Computed values

1. tetradymite-type Sb2Te2Se: r2SCAN meta-GGA magnetic moment per atom 0.00 μ_B/atom
2. RbLa3In2Te3 [P3m1, trigonal]: r²SCAN+rVV10 magnetic moment per atom 0.00 μ_B/atom
3. W4Ge [P4/nmm, tetragonal]: r2SCAN meta-GGA magnetic moment per atom 0.00 μ_B/atom
4. Zr2VW2ReO16 [P1, triclinic]: r²SCAN+rVV10 magnetic moment per atom 0.00 μ_B/atom
5. Ba2Sr2Ca2H7Cl4F [Pccm]: r2SCAN meta-GGA magnetic moment per atom 0.00 μ_B/atom
6. (HCl)(PF5)7 [Amm2]: r²SCAN+rVV10 magnetic moment per atom 0.00 μ_B/atom
7. Sc2Te2Se [R-3m]: r2SCAN meta-GGA magnetic moment per atom 0.00 μ_B/atom
8. AgCuF3 [Pnma, orthorhombic]: r2SCAN meta-GGA magnetic moment per atom 0.00 μ_B/atom
9. Cu2Si2O5 [P2_1/c, monoclinic]: r²SCAN+U+rVV10 magnetic moment per atom 0.00 μ_B/atom
10. Ti2Si3As [I-4m2, tetragonal]: r2SCAN meta-GGA magnetic moment per atom 0.00 μ_B/atom
11. LiCaGaN2 [P2_1/c, monoclinic]: r²SCAN+rVV10 magnetic moment per atom 0.00 μ_B/atom
12. GaAsO3 [P6_322, hexagonal]: r2SCAN meta-GGA magnetic moment per atom 0.00 μ_B/atom
13. HfZrNi2 [Pmma]: r2SCAN meta-GGA magnetic moment per atom 0.00 μ_B/atom
14. Mg2Zn7InSbTeO16 [C222_1, orthorhombic]: HSE06 hybrid DFT magnetic moment per atom 0.00 μ_B/atom
15. SrSn3O7 [P-1, triclinic]: r2SCAN meta-GGA magnetic moment per atom 0.00 μ_B/atom
16. Ba2La5As3S4 [R-3m, rhombohedral]: r2SCAN meta-GGA magnetic moment per atom 0.00 μ_B/atom
17. zinc-blende cobalt(II) oxide [F-43m, cubic]: r²SCAN+U+rVV10 magnetic moment per atom 0.00 μ_B/atom
18. LiBiMgO4 [P4_122, tetragonal]: r²SCAN+rVV10 magnetic moment per atom 0.00 μ_B/atom
19. BeB12N2 [R-3m, rhombohedral]: r²SCAN+rVV10 magnetic moment per atom 0.00 μ_B/atom
20. Cu2Cd5InS8 [P-42m, tetragonal]: r2SCAN meta-GGA (remark: the magnetic order is undecided) magnetic moment per atom 0.00 μ_B/atom
21. Zn2Ga2O5 [R3m, rhombohedral]: r2SCAN meta-GGA magnetic moment per atom 0.00 μ_B/atom
22. ZnAl12 [R-3, rhombohedral]: r2SCAN meta-GGA magnetic moment per atom 0.00 μ_B/atom
23. BeSnP2 [I-42d]: HSE06 hybrid DFT magnetic moment per atom 0.00 μ_B/atom
24. Rb2LiCuGa2Al2S8 [C2/c, monoclinic]: r²SCANh magnetic moment per atom 0.00 μ_B/atom
25. AgMoO3 [R-3c, rhombohedral]: r2SCAN meta-GGA magnetic moment per atom 0.04 μ_B/atom
26. Ca6Mg20In3 [R-3m, rhombohedral]: r2SCAN meta-GGA magnetic moment per atom 0.00 μ_B/atom
27. Ag2Au7Al3O6 [C2/m]: r2SCAN meta-GGA magnetic moment per atom 0.00 μ_B/atom
28. Sr3Ir2O7 [P2/c, monoclinic]: r2SCAN meta-GGA magnetic moment per atom 0.00 μ_B/atom
29. MgThN2 [R-3m, rhombohedral]: r²SCAN+rVV10 magnetic moment per atom 0.00 μ_B/atom
30. Mg6GeO8 [Fm-3m, cubic]: HSE06 hybrid DFT magnetic moment per atom 0.00 μ_B/atom
31. TlHo2(AsO4)3 [I41/a]: r²SCAN+rVV10 (remark: 4f moments left out) magnetic moment per atom 0.00 μ_B/atom
32. BiAlTeO6 [Pna2_1, orthorhombic]: r2SCAN meta-GGA magnetic moment per atom 0.00 μ_B/atom